Calculated properties

With r²SCAN, we obtain for Y3PdIn2Al3 in P-62m an occupation n_4d per Y atom of 2.1, a DOS-weighted average of E − E$_F$ over occupied Y 4d states of -2.13 eV, an occupation n_4d per Pd atom of 9.2, a DOS-weighted average of E − E$_F$ over occupied Pd 4d states of -3.85 eV, an occupation n_5s per In atom of 1.0 and a DOS-weighted average of E − E$_F$ over occupied In 5s states of -6.21 eV.
With r²SCAN, we obtain for La$_2$MgAg$_3$ in #164 an occupation n_5d per La atom of 2.5, a DOS-weighted average of E − E$_F$ over occupied La 5d states of -1.79 eV, an occupation n_4f per La atom of 0.1, a DOS-weighted average of E − E$_F$ over occupied La 4f states of -1.92 eV, an occupation n_4d per Ag atom of 9.7 and a DOS-weighted average of E − E$_F$ over occupied Ag 4d states of -5.06 eV.
With r2SCAN+rVV10, we obtain for C12H14CoN4O5Se2 in P-1 an occupation n_2p per N atom of 3.0, a mean energy of the filled nitrogen 2p states measured from the valence band edge of -5.51 eV, an occupation n_1s per H atom of 0.5, a mean energy of the filled hydrogen 1s states measured from the valence band edge of -7.52 eV, an occupation n_4p per Se atom of 4.3 and a mean energy of the filled selenium 4p states measured from the valence band edge of -1.72 eV.
With r²SCAN, we obtain for Nb$_4$VNi$_4$P$_4$ in #87 an occupation n_4d per Nb atom of 4.5, a DOS-weighted average of E − E$_F$ over occupied Nb 4d states of -3.19 eV, an occupation n_3d per V atom of 3.9, a DOS-weighted average of E − E$_F$ over occupied V 3d states of -1.98 eV, an occupation n_3d per Ni atom of 8.8 and a DOS-weighted average of E − E$_F$ over occupied Ni 3d states of -2.39 eV.
Calculations on VW2 in Fmmm with r²SCAN yield an occupation n_3d per V atom of 3.9, a DOS-weighted average of E − E$_F$ over occupied V 3d states of -1.48 eV, an occupation n_5d per W atom of 5.0 and a DOS-weighted average of E − E$_F$ over occupied W 5d states of -2.67 eV.
With r2SCAN+rVV10, we obtain for CsLuUS$_5$ in #63 an occupation n_5f per U atom of 2.9, a mean energy of the filled uranium 5f states measured from the valence band edge of -0.88 eV, an occupation n_3p per S atom of 4.5 and a mean energy of the filled sulfur 3p states measured from the valence band edge of -3.05 eV.
With r²SCAN, we obtain for ZrPd$_9$Cu$_2$ in #123 an occupation n_4d per Zr atom of 2.7, a DOS-weighted average of E − E$_F$ over occupied Zr 4d states of -3.25 eV, an occupation n_4d per Pd atom of 9.3, a DOS-weighted average of E − E$_F$ over occupied Pd 4d states of -2.78 eV, an occupation n_3d per Cu atom of 9.8 and a DOS-weighted average of E − E$_F$ over occupied Cu 3d states of -2.12 eV.
With r²SCAN, we obtain for In$_5$Te in #65 an occupation n_5s per In atom of 1.4, a DOS-weighted average of E − E$_F$ over occupied In 5s states of -4.47 eV, an occupation n_5p per In atom of 1.6, a DOS-weighted average of E − E$_F$ over occupied In 5p states of -3.63 eV, an occupation n_5s per Te atom of 1.8 and a DOS-weighted average of E − E$_F$ over occupied Te 5s states of -11.23 eV.
Calculations on Mg$_2$ZnTeO$_6$ in #146 with r²SCAN yield an occupation n_3d per Zn atom of 9.9, a mean energy of the filled zinc 3d states measured from the valence band edge of -3.97 eV, an occupation n_5s per Te atom of 0.7, a mean energy of the filled tellurium 5s states measured from the valence band edge of -9.23 eV, an occupation n_5p per Te atom of 1.2 and a mean energy of the filled tellurium 5p states measured from the valence band edge of -5.17 eV.
With r²SCAN, we obtain for Lu$_3$PtAl$_3$Si$_2$ in #189 an occupation n_3p per Al atom of 2.2, a DOS-weighted average of E − E$_F$ over occupied Al 3p states of -4.24 eV, an occupation n_3p per Si atom of 3.0 and a DOS-weighted average of E − E$_F$ over occupied Si 3p states of -3.55 eV.
With r2SCAN+rVV10, we obtain for AgBiCl$_4$ in #15 an occupation n_4d per Ag atom of 9.9, a mean energy of the filled silver 4d states measured from the valence band edge of -1.54 eV, an occupation n_6s per Bi atom of 2.0, a mean energy of the filled bismuth 6s states measured from the valence band edge of -9.52 eV, an occupation n_6p per Bi atom of 1.8 and an occupation n_3p per Cl atom of 5.5.
Calculations on VMn$_2$Al$_3$ in #99 with r²SCAN yield an occupation n_3d per V atom of 4.0, a DOS-weighted average of E − E$_F$ over occupied V 3d states of -1.93 eV, an occupation n_3d per Mn atom of 5.8, a DOS-weighted average of E − E$_F$ over occupied Mn 3d states of -2.67 eV, an occupation n_3p per Al atom of 2.4 and a DOS-weighted average of E − E$_F$ over occupied Al 3p states of -3.93 eV.
Calculations on LaRhAs$_2$ in #63 with r²SCAN yield an occupation n_5d per La atom of 2.1, an occupation n_4f per La atom of 0.2, a DOS-weighted average of E − E$_F$ over occupied La 4f states of -1.72 eV, an occupation n_4d per Rh atom of 8.3, a DOS-weighted average of E − E$_F$ over occupied Rh 4d states of -2.98 eV and an occupation n_4s per As atom of 1.6.
Calculations on LaFe4Sn6 in I-42m with r²SCAN yield an occupation n_5s per Sn atom of 1.5, a DOS-weighted average of E − E$_F$ over occupied Sn 5s states of -7.49 eV, an occupation n_5p per Sn atom of 2.7 and a DOS-weighted average of E − E$_F$ over occupied Sn 5p states of -3.24 eV.
Calculations on LiSn$_3$Sb(PO$_4$)$_6$ in #146 with r²SCAN yield an occupation n_5s per Sn atom of 0.6, a mean energy of the filled tin 5s states measured from the valence band edge of -8.11 eV, an occupation n_5p per Sn atom of 0.9, a mean energy of the filled tin 5p states measured from the valence band edge of -5.49 eV, an occupation n_5s per Sb atom of 0.7 and a mean energy of the filled antimony 5s states measured from the valence band edge of -10.00 eV.
With r²SCAN, we obtain for RhPt3Ga in Cmcm an occupation n_4d per Rh atom of 8.3, a DOS-weighted average of E − E$_F$ over occupied Rh 4d states of -2.61 eV, an occupation n_5d per Pt atom of 8.9, a DOS-weighted average of E − E$_F$ over occupied Pt 5d states of -3.63 eV, an occupation n_4s per Ga atom of 1.2 and a DOS-weighted average of E − E$_F$ over occupied Ga 4s states of -7.71 eV.
With r²SCAN, we obtain for Rh5BeGa4 in P4/mmm an occupation n_4d per Rh atom of 8.4, a DOS-weighted average of E − E$_F$ over occupied Rh 4d states of -3.08 eV, an occupation n_4s per Ga atom of 0.9, a DOS-weighted average of E − E$_F$ over occupied Ga 4s states of -8.26 eV, an occupation n_4p per Ga atom of 2.0 and a DOS-weighted average of E − E$_F$ over occupied Ga 4p states of -4.87 eV.
Calculations on ordered SrAuSb$_{0.5}$P$_{0.5}$ in #187 with r2SCAN+rVV10 yield an occupation n_3p per P atom of 4.4 and a DOS-weighted average of E − E$_F$ over occupied P 3p states of -3.46 eV.
Calculations on BaZnIn$_2$Sn in #44 with r²SCAN yield an occupation n_5p per In atom of 2.5, a DOS-weighted average of E − E$_F$ over occupied In 5p states of -2.88 eV, an occupation n_5s per Sn atom of 1.5, a DOS-weighted average of E − E$_F$ over occupied Sn 5s states of -7.22 eV, an occupation n_5p per Sn atom of 3.1 and a DOS-weighted average of E − E$_F$ over occupied Sn 5p states of -2.82 eV.
Calculations on Zr$_6$C$_2$ON$_3$ in #12 with r²SCAN yield an occupation n_4d per Zr atom of 2.6, a DOS-weighted average of E − E$_F$ over occupied Zr 4d states of -4.06 eV, an occupation n_2p per C atom of 3.3, a DOS-weighted average of E − E$_F$ over occupied C 2p states of -3.73 eV, an occupation n_2p per O atom of 5.0 and a DOS-weighted average of E − E$_F$ over occupied O 2p states of -6.58 eV.
With r²SCAN, we obtain for LaNiAl6 in P4/mmm an occupation n_5d per La atom of 2.3, a DOS-weighted average of E − E$_F$ over occupied La 5d states of -2.49 eV, an occupation n_4f per La atom of 0.2, a DOS-weighted average of E − E$_F$ over occupied La 4f states of -1.48 eV, an occupation n_3d per Ni atom of 8.9 and a DOS-weighted average of E − E$_F$ over occupied Ni 3d states of -2.47 eV.
Calculations on FrNiPS4 in I4/mcm with r2SCAN+rVV10 yield an occupation n_3d per Ni atom of 8.8, a mean energy of the filled nickel 3d states measured from the valence band edge of -1.12 eV, an occupation n_3p per P atom of 2.8, an occupation n_3p per S atom of 4.6 and a mean energy of the filled sulfur 3p states measured from the valence band edge of -3.37 eV.
Calculations on CoPtS4 in P2/m with r2SCAN+rVV10 yield an occupation n_3d per Co atom of 7.6, a DOS-weighted average of E − E$_F$ over occupied Co 3d states of -1.80 eV, an occupation n_5d per Pt atom of 8.2, a DOS-weighted average of E − E$_F$ over occupied Pt 5d states of -4.22 eV, an occupation n_3p per S atom of 4.4 and a DOS-weighted average of E − E$_F$ over occupied S 3p states of -3.67 eV.
Calculations on C$_{20}$H$_{14}$N$_6$PdS$_4$ in #2 with r2SCAN+rVV10 yield an occupation n_4d per Pd atom of 9.0, a mean energy of the filled palladium 4d states measured from the valence band edge of -2.97 eV, an occupation n_2p per C atom of 2.5, a mean energy of the filled carbon 2p states measured from the valence band edge of -6.38 eV, an occupation n_2p per N atom of 3.2 and a mean energy of the filled nitrogen 2p states measured from the valence band edge of -5.13 eV.
Calculations on SrScGa in P4/nmm with r²SCAN yield an occupation n_3d per Sc atom of 1.8, a DOS-weighted average of E − E$_F$ over occupied Sc 3d states of -1.34 eV, an occupation n_4s per Ga atom of 1.4, a DOS-weighted average of E − E$_F$ over occupied Ga 4s states of -6.16 eV, an occupation n_4p per Ga atom of 2.8 and a DOS-weighted average of E − E$_F$ over occupied Ga 4p states of -1.69 eV.
Calculations on tetragonal B2 C1 Er1 Ni2 in I4/mmm, #139 with r²SCAN yield an occupation n_2p per C atom of 3.4 and a DOS-weighted average of E − E$_F$ over occupied C 2p states of -5.14 eV.
Calculations on AgCrOF$_4$ in #2 with r2SCAN+U yield an occupation n_4d per Ag atom of 9.4, a DOS-weighted average of E − E$_F$ over occupied Ag 4d states of -2.82 eV, an occupation n_3d per Cr atom of 3.8, a DOS-weighted average of E − E$_F$ over occupied Cr 3d states of -3.80 eV, an occupation n_2p per O atom of 4.6 and a DOS-weighted average of E − E$_F$ over occupied O 2p states of -3.52 eV.
Calculations on SrRu$_2$Si$_2$ in #70 with r²SCAN yield an occupation n_4d per Ru atom of 7.7, a DOS-weighted average of E − E$_F$ over occupied Ru 4d states of -2.40 eV, an occupation n_3p per Si atom of 2.8 and a DOS-weighted average of E − E$_F$ over occupied Si 3p states of -3.17 eV.
Calculations on Y$_3$InC$_3$ in #51 with r²SCAN yield an occupation n_4d per Y atom of 1.9, a DOS-weighted average of E − E$_F$ over occupied Y 4d states of -2.90 eV, an occupation n_5s per In atom of 1.1, a DOS-weighted average of E − E$_F$ over occupied In 5s states of -5.61 eV, an occupation n_5p per In atom of 2.1 and a DOS-weighted average of E − E$_F$ over occupied In 5p states of -2.42 eV.
Calculations on Mn(H$_2$PO$_4$)$_2$·4H$_2$O in #2 with r2SCAN+U+rVV10 yield an occupation n_2p per O atom of 5.0 and a mean energy of the filled oxygen 2p states measured from the valence band edge of -4.68 eV.
Calculations on C11H9ClN4O4 in P-1 with r2SCAN+rVV10 yield an occupation n_2p per N atom of 3.2, a mean energy of the filled nitrogen 2p states measured from the valence band edge of -5.44 eV, an occupation n_3p per Cl atom of 5.0 and a mean energy of the filled chlorine 3p states measured from the valence band edge of -2.85 eV.
With r2SCAN+rVV10, we obtain for C$_{10}$H$_{19}$N$_2$O$_5$P in #2 an occupation n_2p per C atom of 2.8, a mean energy of the filled carbon 2p states measured from the valence band edge of -4.05 eV, an occupation n_1s per H atom of 0.7, a mean energy of the filled hydrogen 1s states measured from the valence band edge of -5.40 eV, an occupation n_3p per P atom of 1.1 and a mean energy of the filled phosphorus 3p states measured from the valence band edge of -5.09 eV.